Simulation summary

Within GGA-PBEsol, the band of the Ge-H stretch of GeH bonded to three Si (one mode per cell) at the reacting site before the step Cl* + H* → HCl(g) (at two neighbouring top atoms (Ge-Cl and Ge-H)) on Si(111) covered with hydrogen except at the reacting site (cell area 1.2 nm²) is found to have a band position (harmonic approximation) of 2020 cm^-1.

The band of the bend of OH bonded to Hf and Si (the lower in wavenumber of 2 such; one mode per cell) at the reacting site after the step O-H* + HfCl4 → O-HfCl3* + HCl on α-quartz SiO₂(101̄0) (7.6 vicinal silanols nm⁻²) (cell area 1.3 nm²) was studied in r²SCAN+rVV10 (remark: such values missed their lab check in r2SCAN+rVV10; the product may have lower forms), where its band position (harmonic approximation) equals 1004 cm^-1.

Within r²SCAN+rVV10, the band of the Al-O stretch of OH bonded to two Al (mixed with the bend of OH bonded to two Al; one mode per cell) at the reacting site after the step O-H* + (O)2HfCl2* → (O)3HfCl* + HCl (earlier: HfCl4 binds at O-H and loses Cl as HCl, then the grafted group loses Cl as HCl to another O-H) on hydroxylated α-Al₂O₃(0001) surface with 15.3 bridging OH groups per nm² (cell area 1.4 nm²) (remark: such values missed their lab check in r2SCAN+rVV10; the product may have lower forms; less sure, as it couples to atoms that were held) is found to have a band position (harmonic approximation) of 693 cm^-1.

Within r2SCAN meta-GGA, a pair made of a Fe dopant on a Ga site and a Mg dopant on a Ga site (FeGa–MgGa) in GaN (charge -1, Cs symmetry, local vibrational mode: the 2nd highest of 3, in a phonon gap) (remark: its lab check passed, but had no case like this) is found to have a harmonic wavenumber ν̃ of 370 cm^-1 and an ω_harm (²⁶Mg substituted for ²⁴Mg at the defect Mg) of 364 cm^-1.

Within HSE06 at r²SCAN's lattice, Hf on Y's site next to interstitial O in cubic Y2O3 (Ia-3) (charge -1, C1 symmetry, local vibrational mode: the 2nd highest of 3) (remark: its lab check passed, but had no case like this; may lie within the host's longitudinal optical band) is found to have a harmonic wavenumber ν̃ of 638 cm^-1.

The band of the skeletal bend at Ge bonded to three Ge and N (mixed with the motion of the slab's own bonds; torsion of CH3 bonded to N; one mode per cell) at the reacting site after the step SiMe3(NMe2) → SiMe3* + NMe2* on Ge(100)-p(2×2) (clean, buckled dimers) (cell area 1.3 nm²) was studied in r²SCAN+rVV10 (remark: the product may have lower forms), where its band position (harmonic approximation) equals 308 cm^-1 and its vibrational wavenumber in the harmonic approximation with hydrogen exchanged for deuterium equals 283 cm^-1.

Within rev-vdW-DF2, the band of the bend of CH bonded to two C and Ru (the 4th highest in wavenumber of 4 such; 6 modes per cell) at the reacting site after the step O-H* + Ru(EtCp)(dmpd) → O-Ru(EtCp)* + Hdmpd (dmpd = 2,4-dimethylpentadienyl) on hydroxyl-terminated monoclinic HfO₂(1̄11) with 2.3 terminal and 2.3 bridged OH per nm² (cell area 1.3 nm²) (remark: such values missed their lab check in r2SCAN+rVV10; the product may have lower forms) is found to have an intensity-weighted centroid of the harmonic frequencies of 847 cm^-1.

The band of the C-H stretch of CH bonded to two C and Co (5 modes per cell) at the reacting site after the step CoCp(CO)2 → Co(C5H5)(CO)* + CO* on pristine Ir(111) slab (cell area 1.0 nm²) was studied in r²SCAN+rVV10 (remark: such values missed their lab check in r2SCAN+rVV10; the product may have lower forms), where its intensity-weighted centroid of the harmonic frequencies equals 3220 cm^-1, its anharmonic wavenumber ν̃_anh (Morse approximation) equals 3094 cm^-1 and its vibrational wavenumber in the harmonic approximation with hydrogen exchanged for deuterium equals 2385 cm^-1.

Within r2SCAN meta-GGA, a pair made of a Be dopant on a Ga site and an As monovacancy (BeGa–VAs) in GaAs (charge 0, Cs symmetry, local vibrational mode: the 3rd highest of 3) is found to have a harmonic wavenumber ν̃ of 303 cm^-1 and a harmonic vibrational frequency (64-site supercell, single k-point) of 304 cm^-1.

Within GGA-PBEsol, the band of the O-H stretch of weakly hydrogen-bonded OH bonded to three La (one mode per cell) at the reacting site after the step O-H* + O-HfCl3* → (O)2HfCl2* + HCl (earlier: HfCl4 binds at O-H and loses Cl as HCl) on hydroxylated hexagonal La2O3(0001), with 10.0 OH per nm² (1.2 nm² cell) (remark: such values missed their lab check in r2SCAN+rVV10; one of several forms of this termination; the product may have lower forms) is found to have a band position (harmonic approximation) of 3656 cm^-1.

The band of the symmetric N-H stretch of NH2 bonded to Si (the higher in wavenumber of 2 such; one mode per cell) at the reacting site after the step N-H* + SiMe3(NMe2) → N-SiMe3* + HNMe2 on amorphous Si₃N₄ surface terminated with 4.3 NH₂ and 4.3 NH groups per nm² (cell area 1.2 nm²) was studied in r²SCAN+rVV10 (remark: such values missed their lab check in r2SCAN+rVV10; one small patch, and a learned potential made the glass; the product may have lower forms), where its band position (harmonic approximation) equals 3502 cm^-1, its anharmonic wavenumber ν̃_anh (Morse approximation) equals 3345 cm^-1 and its vibrational wavenumber in the harmonic approximation with hydrogen exchanged for deuterium equals 2533 cm^-1.

Within r²SCAN+rVV10, the band of the W-F stretch of F bonded to W (the higher in wavenumber of 2 such; one mode per cell) at the reacting site before the step O-H* + O-WF5* → (O)2WF4* + HF (earlier: WF6 binds at O-H and loses F as HF) on amorphous InGaZnO₄ with a surface OH density of 6.9 nm⁻² (cell area 1.2 nm²) (remark: such values missed their lab check in r2SCAN+rVV10; one small patch, and a learned potential made the glass) is found to have a band position (harmonic approximation) of 685 cm^-1 and a vibrational wavenumber in the harmonic approximation with hydrogen exchanged for deuterium of 686 cm^-1.

The band of the W-Cl stretch of Cl bonded to Ru and W (one mode per cell) at the reacting site after the step WCl4* → WCl3* + Cl* (earlier: WCl5 dissociates at its bond to Cl) on pristine Ru(0001) slab (cell area 1.0 nm²) was studied in r²SCAN+rVV10 (remark: such values missed their lab check in r2SCAN+rVV10; the product may have lower forms), where its band position (harmonic approximation) equals 321 cm^-1.

Within r2SCAN meta-GGA, a pair made of a B dopant on a Mg site and a Mg monovacancy (BMg–VMg) in MgO (charge -1, Cs symmetry, local vibrational mode: the 3rd highest of 4, mainly a stretch of O-B) (remark: its lab check passed, but had no case like this) is found to have a harmonic wavenumber ν̃ of 828 cm^-1 and a harmonic LVM frequency for ¹⁰B instead of ¹¹B at the defect B site of 832 cm^-1.

Within r²SCAN+rVV10, the band of the C-C stretch of CH bonded to two C and Cu (mixed with the C-C stretch of CH bonded to two C; the lower in wavenumber of 2 such; one mode per cell) at the reacting site after the step RuCp2 → Ru(C5H5)* + C5H5* on pristine Cu(111) slab (cell area 0.9 nm²) (remark: such values missed their lab check in r2SCAN+rVV10; the product may have lower forms) is found to have a band position (harmonic approximation) of 1090 cm^-1 and a vibrational wavenumber in the harmonic approximation with hydrogen exchanged for deuterium of 1034 cm^-1.

Within r2SCAN meta-GGA, C on S's site next to C on S's site in 2H-WS2 (P63/mmc) (2H polytype, at the measured lattice, charge -2, D3h symmetry, local vibrational mode: the 4th highest of 5, shared by the defect's C and C) is found to have a harmonic wavenumber ν̃ of 482 cm^-1 and a harmonic vibrational frequency with carbon-13 substituted for both of the defect's carbon-12 atoms of 468 cm^-1.

A pair made of a Si dopant on an In site and an In monovacancy (SiIn–VIn) in CuAu-type In₀.₅Ga₀.₅As (In and Ga in alternate (001) planes (the real alloy is mostly random), charge -2, Cs symmetry, local vibrational mode: the 2nd highest of 3) was studied in HSE06 at r²SCAN's lattice, where its harmonic vibrational frequency (64-site supercell, single k-point) equals 353 cm^-1.

A pair made of a P dopant on a Si site and a F interstitial defect (P_Si–Fᵢ) in zinc-blende Si₀.₅Ge₀.₅ (an ordered alloy, charge 0, Cs symmetry, local vibrational mode: the 4th highest of 7, in a phonon gap) was studied in r2SCAN meta-GGA (remark: its lab check passed, but had no case like this), where its harmonic wavenumber ν̃ equals 321 cm^-1.

Within HSE06 at r²SCAN's lattice, a pair made of a Ca dopant on an Al site and a H interstitial defect (Ca_Al–Hᵢ) in AlN (charge +1, C1 symmetry, local vibrational mode: the 2nd highest of 3, a bend or wag of H across its bond to N) is found to have a harmonic wavenumber ν̃ of 1065 cm^-1.

Within RPBE, a pair made of a C dopant on a S site and a S monovacancy (CS–VS) in molybdenite (MoS₂) (No. 194) (2H polytype, at the measured lattice, charge 0, C3v symmetry, local vibrational mode: the highest of 2, 2-fold degenerate) is found to have a harmonic wavenumber ν̃ of 720 cm^-1.